We ran WC on the (100) facet of monoclinic InGaTe3 (space group C2) (19.1 Å thin film) (remark: doubtful: it includes the strain energy of another functional's geometry) and found that its surface energy is 0.43 J/m². We ran PBEsol on the (100) facet of tetragonal Sc2Mn2CSi2 (space group I4/mmm) (3.8 Å thin film) and found that its surface energy is 1.95 J/m².